Simulation summary

formula & symmetry & case & functional & remark & result \\
\hline
Al2NP & P3m1, No. 156 & neutral N vacancy (site 2 of 2), 32 atoms per supercell, pure elements as reference & r2SCAN & - & formation enthalpy 4.40 eV \\
Sc3HfPt12 & P4/mmm, No. 123 & neutral Sc vacancy (site 1 of 2), 32 atoms per supercell, pure elements as reference & PBEsol & - & formation enthalpy 5.63 eV \\
rock-salt TiC & Fm-3m, No. 225 & Si replacing C, substitution level 1/27 & PBEsol & - & near-Fermi-level density of states (DOS, window half-width ≈ 0.4 eV) 0.175 states/eV per atom \\
CoAu2CuSn4 & P3m1, No. 156 & (11-20)-oriented surface, slab thickness = 10.3 Å & PET-OMat-S (machine-learned potential) & - & surface energy 0.74 J/m^2 \\
AuGaTe3 & P-1, No. 2 & (010)-oriented surface, slab thickness = 12.8 Å & HSEsol & - & electron affinity 4.56 eV \\
HfNi2Cu & I4/mmm, No. 139 & (100)-oriented surface, slab thickness = 5.6 Å & PBEsol & - & WF 4.21 eV \\
TiCoPtGa & R3m & Al substituting for Ga, 1 in 8 & PBEsol & - & lattice parameter a 4.259 Å; c lattice constant 10.41 Å; average distance from the dopant site to its 8 nearest neighbors 2.588 Å; ΔV_atom/V_atom -0.006 % \\
Hf4Ta2Al3C3 & C2/c & neutral Hf vacancy (site 1 of 2), 24-atom cell, from the pure elements & HSE06 & doubtful: it includes the strain energy of another functional's geometry & formation enthalpy 5.26 eV \\
YFeF6 & Fm-3m, No. 225 & - & PBEsol & doubtful & reciprocal of the direction-averaged inverse hole effective mass 1.391 m0 \\
Fe3As & Pm-3n, No. 223 & Pb replacing As, substitution level 1/8 & PBEsol & - & near-Fermi-level density of states (DOS, window half-width ≈ 0.4 eV) 0.693 states/eV per atom; degree of spin polarisation around EF -33.86 %; total spin magnetic moment of the cell 55.38 μ_B; maximum spin magnetic moment on a single atom 2.342 μ_B \\
CaMg5Sn6 & - & slab model of the (010) surface, ~14 Å slab cut parallel to {110} of the tetragonal parent structure, with Li occupying the outermost Mg sites & WC & doubtful & near-Fermi-level density of states (DOS, window half-width ≈ 0.2 eV) 0.349 states/eV per atom \\
Ba2GeNAs & P21/m & (010) surface, 8.4 Å film & HSE06 & - & surface energy 0.40 J/m^2 \\
HfRh4Zn2Ga & P4/mmm, No. 123 & neutral Hf vacancy, 32 atoms per supercell & r2SCAN+SOC & - & near-Fermi-level density of states (DOS, window half-width ≈ 0.4 eV) 0.373 states/eV per atom \\
enargite-type Cu3SbS4 & - & In replacing Sb, substitution level 1/4 & HSE06 & - & near-Fermi-level density of states (DOS, window half-width ≈ 0.4 eV) 0.292 states/eV per atom \\
Ca2Pt6Si3 & P31m & neutral Pt vacancy (10-fold site), 33-atom cell & HSE06 & - & near-Fermi-level density of states (DOS, window half-width ≈ 0.4 eV) 0.304 states/eV per atom \\
CuAu-type CuInS2 & - & Bi replacing S, substitution level 1/16 & LDA & doubtful: it includes the strain energy of another functional's geometry & substitutional energy 2.46 eV \\